Simulation summary

## amorphous Sb18Se51Te31
r2SCAN+rVV10 results
remark: a learned potential made the glass; this method failed its lab check; its conductivities tend to be low
harmonic Allen-Feldman heat conductivity at 300 K: 0.154 W/m-K
α(300 K): 0.123 mm²/s

## amorphous Sn79Ga13In8 oxide
r2SCAN+rVV10 results
remark: a learned potential made the glass; this method failed its lab check; its conductivities tend to be low
harmonic Allen-Feldman heat conductivity at 300 K: 0.847 W/m-K
α(300 K): 0.340 mm²/s

## amorphous tin indium gallium oxide (In/(Sn+In+Ga) = 0.39, Ga/(Sn+In+Ga) = 0.17)
r2SCAN+rVV10 results
remark: a learned potential made the glass; this method failed its lab check; its conductivities tend to be low
harmonic Allen-Feldman heat conductivity at 300 K: 0.778 W/m-K
α(300 K): 0.317 mm²/s

## a-In0.88Al0.06Si0.06Ox
r2SCAN+rVV10 results
remark: a learned potential made the glass; this method failed its lab check; its conductivities tend to be low
harmonic Allen-Feldman heat conductivity at 300 K: 0.745 W/m-K
α(300 K): 0.305 mm²/s